## gaseous Zr(OMe)⁻, triplet, anion of: methoxozirconium
ωB97X-D3(BJ) results
r(Zr-O): 1.958 Å

## transition state 1 in the aqueous-phase Zr–O scission of the ZrO2 model cluster Zr(OH)3-OZr(OH)3 by NH3, 3 further explicit waters, etchant at 1 mol/L, a path on which the metal first binds the new group; at this point: Zr-N forms
B3LYP-D4/C-PCM results
length of the Zr–O bond to the leaving group: 2.205 Å
magnitude of the imaginary vibrational frequency: 145 1/cm
interatomic distance r(Zr-N) for the developing bond: 3.228 Å
bond angle between the attacking and departing groups: 94 °

## transition state in the aqueous cleavage of the Zr-O bond of Zr(OH)3-OZr(OH)3 (a cluster model of ZrO2) by OH⁻, 3 further explicit waters, etchant at 1 mol/L, hydrolysis; at this point: Zr-O breaks
B3LYP-D4/C-PCM results
length of the Zr–O bond to the leaving group: 3.104 Å
magnitude of the imaginary vibrational frequency: 111 1/cm

## intermediate state in Zr-O bond cleavage by HBr(aq) in ZrO2 modeled as the cluster Zr(OH)3-OZr(OH)3, 3 further explicit waters, etchant at 1 mol/L, its parts already together, a path on which the metal first binds the new group; at this point: with the bond whole and a new group other than water on the metal
B3LYP-D4/C-PCM results
length of the Zr–O bond to the leaving group: 2.166 Å
zirconium–bromine distance in the new bond: 2.817 Å
∠(new ligand–central atom–leaving group): 79 °